cubic yttrium(III) oxide (#206) by PBE => theoretical band gap 4.14 eV [measured: band gap 5.6 eV (cubic)]